According to DFT (r2SCAN), Ta$_2$AlC MAX phase in P6$_3$/mmc, No. 194 (under 15 GPa) has a N(E) within ~0.2 eV of E$_F$ of 0.280 states/eV per atom.
At the LDA+U+SOC level, rhombohedral LiNdSe$_2$ (lithium neodymium selenide) in R$\bar{3}$m, No. 166 shows a harmonic mean of the directional hole effective masses of 0.664 m₀, a highest spin moment of any atom of 2.784 Bohr magnetons and a maximum on-site orbital magnetic moment (absolute value) of 4.427 Bohr magnetons.
According to r2SCAN+D3(BJ), C6H16B2Cl4N2 in P-1 (+3% biaxial strain in the (001) plane) has a volume of 10.2 Å3/atom.
In the lab, unstrained CuGaS2 (chalcopyrite, I-42d) shows a band gap of 2.4 eV (direct). At the rSCAN level, chalcopyrite CuGaS$_2$ (-0.75% [100] uniaxial strain) shows a computed direct band gap of 1.251 eV.
According to DFT (r2SCAN), rhombohedral Mg$_2$Cu$_3$Si (magnesium copper silicide) in R$\bar{3}$m, No. 166 has a N(E) within ~0.2 eV of E$_F$ of 0.239 states/eV per atom.
At the GW (G0W0@r2SCAN) level, Ca2ScO3F in P4/nmm shows a computed bandgap energy of 5.43 eV.
According to optB86b-vdW, austenitic FeNi$_2$Ga (tetrahedral spin order) has a N(E) within ~0.4 eV of E$_F$ of 1.065 states/eV per atom, a highest spin moment of any atom of 2.690 Bohr magnetons and a total energy with respect to the ferromagnetically initialised state of 87.74 meV per Fe atom.
At the hybrid DFT (HSE06) level, triclinic NiCO$_5$ in P1, No. 1 (spin spiral, turn angle 90°) (remark: doubtful: the run may have ended in a false, metastable or unconverged electronic or spin state) shows a magnetic energy difference E − E(FM start) of 6.826 meV per Ni atom.
According to DFT (r2SCAN), monoclinic TiTaO$_4$ (titanium tantalum oxide) in P2$_1$/c, No. 14 has a magnetic moment per atom of 0.17 μB per atom.
At the SevenNet-0 (machine-learned potential) level, rhombohedral Sc$_4$PdPt$_2$Ga intermetallic in R$\bar{3}$m, No. 166 (+1.5% [0001] uniaxial strain) shows a volume of 18.5 Å3/atom.
At the MACE-MPA-0 (machine-learned potential) level, rhombohedral Mg$_3$Ru$_2$In$_2$ intermetallic in R$\bar{3}$m, No. 166 shows a lowest zone-center optical phonon frequency (negative if imaginary) of 77.65 cm^-1.
According to rSCAN, δ′-Ti$_2$N in I4$_1$/amd, No. 141 (-1.2% [001] uniaxial strain) has a N(E) within ~0.2 eV of E$_F$ of 0.444 states/eV per atom.
At the hybrid DFT (HSE06) level, PbZrO3 in Amm2 (+0.75% uniaxial strain along [001]) shows a computed direct band gap of 4.027 eV, a harmonic mean of the directional hole effective masses of 0.572 m₀, an E$_{strained}$ − E$_{unstrained}$ of 0.363 meV/atom and a stress along the uniaxial loading direction (positive for tension) of 1.053 GPa.
According to SevenNet-l3i5 (machine-learned potential), orthorhombic Zr$_2$Ti$_2$Fe$_2$As$_3$ (zirconium titanium iron arsenide) in Imm2, No. 44 (remark: doubtful: it relaxed to a cell whose proportions differ from the given one's by over 8%) has a total energy with respect to the Amm2-ordered phase of 17.54 meV/atom.
According to hybrid DFT (HSE06), orthorhombic In$_2$Al$_3$As$_4$Sb in Imm2, No. 44 has a computed direct band gap of 1.256 eV.
According to DFT-PBEsol, tetragonal FeRhAg intermetallic in P4/nmm, No. 129 (remark: not the ground state) has a volume of 13.9 Å3/atom.
According to DFT-PBEsol, tetragonal ZrMnGe (zirconium manganese germanide) in I4/mmm, No. 139 (+1.5% [001] uniaxial strain) has a unit-cell edge length a of 3.737 Å, a c-axis lattice parameter of 13.75 Å, a density ρ of 7.569 g/cc, an avg. NN distance r$_{NN}$ of 2.572 Å, a min. Zr–1NN distance of 2.727 Å and a first-shell Zr bond distance (max.) of 2.986 Å.
According to DFT-PBEsol, GaAl4N2P3 in R3m has a volume of 16.3 Å3/atom.
According to DFT (r2SCAN), a two-dimensional crystal of ordered NbS$_{1.5}$Te$_{0.5}$ (uniaxial ε = +0.8% along the shortest lattice translation) has a unit-cell edge length a of 3.465 Å, a lattice constant b of 5.936 Å, an avg. NN distance r$_{NN}$ of 2.526 Å, an out-of-plane distance between the outermost atoms of 3.488 Å, a min. S–1NN distance of 2.458 Å and a first-shell S bond distance (max.) of 2.491 Å.
At the DSH level, tetragonal K$_2$GaH$_5$ (potassium gallium hydride) in P4/mmm, No. 123 shows a computed bandgap energy of 3.38 eV.
At the SevenNet-0 (machine-learned potential) level, V4Ni3Co in P4/mmm shows an E$_{form}$ of -0.09 eV atom⁻¹.
At the rVV10 level, monoclinic C$_2$H$_6$Zn in P2$_1$/c, No. 14 (remark: without LO-TO splitting) shows an ω$_{max}$(Γ) of 3026 cm^-1.
According to HLE17, hexagonal Gd2O3 in P-3m1 (+5.4% shear strain between [11-20] and [1-100]) has a magnetic moment per atom of 2.80 μB per atom.
At the DFT-PBEsol level, tetragonal LaGeTaO$_6$ in P4$_2$nm, No. 102 shows an E$_{form}$ of -2.62 eV atom⁻¹.
At the DFT-PBEsol level, trigonal Mn$_2$Rh$_3$Sb (manganese rhodium antimonide) in P$\bar{3}$m1, No. 164 (biaxially strained by +3% in the (0001) plane) shows a unit-cell edge length a of 4.472 Å, a c-axis lattice parameter of 5.255 Å, a density ρ of 9.860 g/cc, an avg. NN distance r$_{NN}$ of 2.590 Å, a min. Mn–1NN distance of 2.571 Å and a first-shell Mn bond distance (max.) of 3.152 Å.
At the HSE06+D3(BJ) level, orthorhombic TiSe$_3$ (titanium selenide) in Cmcm, No. 63 (under 1 GPa) (remark: doubtful) shows a computed direct band gap of 0.620 eV.
According to DFT (r2SCAN), Ag3SH2 in Immm has a volume of 14.3 Å3/atom.
At the MACE-MPA-0 (machine-learned potential) level, tetragonal ScPt$_5$As (scandium platinum arsenide) in P4/mmm, No. 123 (remark: without LO-TO splitting) shows an ω$_{max}$(Γ) of 243 cm^-1.
According to DFT-PBEsol, NaSeO2F in P21/m has a computed bandgap energy of 3.53 eV.
At the SevenNet-0 (machine-learned potential) level, trigonal ordered HgS$_{0.125}$Se$_{0.875}$ in P3m1, No. 156 shows an E$_{form}$ of -0.20 eV atom⁻¹.
At the r2SCAN0 level, trigonal LaCuCdAs$_2$ (lanthanum copper cadmium arsenide) in P3m1, No. 156 shows a volume of 23.1 Å3/atom.
According to DFT-PBEsol, monoclinic Cr$_2$Fe$_3$Co$_2$ intermetallic in Cm, No. 8 has a computed bandgap energy of 0.00 eV.